Calculated properties

Calculations on an O atom (bonded to 1 In, 2 Ga and 1 Zn; 2.75 Å from the defect) at interstitial H (charge -1; as H on metal; nearest metals Ga at 1.6 Å, Ga at 2.6 Å, In at 2.7 Å, Zn at 2.9 Å and Ga at 3.0 Å) in amorphous InGaZnO4 with r2SCAN (remark: such values missed their lab check; a learned potential made the glass; usually not the lowest form at this charge) yield a ¹⁷O NMR quadrupolar coupling parameter C_Q of 2.32 MHz and a quadrupolar asymmetry parameter ηQ of 0.60.